Calculated properties

## HgSe2Sn, 2D sheet
DFT (PBEsol) results
remark: doubtful
electron affinity: 4.45 eV